fluorinated α-Al₂O₃(0001) with 10.2 F/nm², reaction Al(OCH3)* + 2 F* → Al vacancy + AlF2(OCH3)(g) at a top Al atom (originally bonded to 3 F and 3 O), 1.37 nm² supercell with the surface rebuilt by ωB97M-V//r2SCAN+rVV10 (remark: not checked against measurements; the surface has many rebuilt forms, and lower ones may exist) → desorption energy of the etch product 5.70 eV
fluorinated monoclinic ZrO2(-111), with 18.0 F per nm², reaction Zr(HCOO)* + 3 F* → Zr vacancy + ZrF3(HCOO)(g) at a top Zr atom (originally bonded to 6 F; already out on the surface, 6.4 Å from its lattice site), in a rebuilt form of the surface, 1.33 nm² cell by HSE06-D3(BJ)//r2SCAN+rVV10 (remark: not checked against measurements; includes a rearrangement of the surface; the surface has many rebuilt forms, and lower ones may exist; the surface is metastable, as it has a lower form) → desorption energy of the etch product 3.04 eV